First-principles data

When a Ga atom (bonded to 4 O; 2.79 Å from the defect) at an O vacancy holding one H (charge -1; as H on metal; the missing O was bonded to 2 In and 2 Zn; nearest metals In at 1.7 Å, Zn at 1.8 Å, In at 2.1 Å, Zn at 2.3 Å and Ga at 3.4 Å) in amorphous InGaZnO4 of low density (5.24 g/cm³) is calculated with LAK on r2SCAN geometries (remark: such values missed their lab check; a learned potential made the glass; it may ionize in a larger cell; metals trap two of the electrons, and in HSE06 such forms are almost never as stable as charge +1), the quadrupole coupling C_Q of ⁷¹Ga is 15.3 MHz.